Calculated properties

| Formula | Symmetry | System | Theory | Remark | Average volume per atom [A^3/atom] |
|---|---|---|---|---|---|
| Sr₃Al₂O₆ | No. 139 | external pressure of 6 GPa | BLYP | - | 13.0 |
| Hg₂TeSe | No. 115 | - | Stillinger-Weber (force field) | - | 30.8 |
| zinc-blende BeS | No. 216 | +1% biaxial strain parallel to (111) | GAM | - | 15.1 |
| Cu2B2S3Se | C2 | +1% biaxial strain in the (001) plane | GGA-PBEsol | - | 14.6 |
| In₆AlN₇ | No. 160 | - | r²SCAN | - | 14.9 |
| L12-ordered Cu₃Ag | - | - | PET-MAD-S 1.6 (machine-learned potential) | - | 13.0 |
| MgLa3Y2 | P4/mmm | - | r²SCAN | doubtful: it relaxed to a cell whose proportions differ from the given one's by over 8% | 34.4 |
| HfGaAl | Imma | - | r²SCAN | - | 16.7 |
| HfPt₃S₈ | No. 164 | +3% biaxial strain parallel to (0001) | MACE-MPA-0+D3(BJ) (machine-learned potential) | - | 19.4 |
| PbGe₂ | No. 141 | - | PET-MAD-S 1.6 (machine-learned potential) | - | 29.0 |
| Cu₂InGaSe₄ | No. 82 | ε_[110] = +1%, uniaxial | GGA-PBEsol | - | 22.8 |
| Pt₅SnP | No. 123 | - | HSEsol | - | 15.4 |
| chalcopyrite BeSnAs₂ | - | - | r²SCAN+rVV10 | - | 22.1 |
| Al4Se5S | P1 | - | PBE0 | - | 24.7 |
| ZrTiNi₂Ge₄ | No. 99 | external pressure of 10 GPa | PET-OMat-S (machine-learned potential) | - | 14.4 |
| Sr₂RuN₂ | No. 139 | - | SCAN | - | 19.2 |
| Ta₂WN₃ | No. 190 | - | HSE06 | - | 11.1 |
| BeZn₄S₃Te₂ | No. 160 | - | r²SCAN+D3(BJ)-ATM | - | 21.7 |
| CaCu2SiTe4 | I-42m | - | r²SCAN | - | 29.5 |
| BaLaTe2 | R-3m | +1% biaxial strain in the (0001) plane | vdW-DF-cx | - | 37.1 |
| In₂GaAl₂P₅ | No. 160 | external pressure of 1 GPa | r²SCAN | - | 22.2 |
| GaPSe₄ | No. 112 | - | rVV10 | - | 28.4 |
| CsBaGaCl₆ | No. 149 | - | MACE-MPA-0+D3(BJ) (machine-learned potential) | - | 36.8 |
| AgB | R-3m | - | HSE06 | - | 12.4 |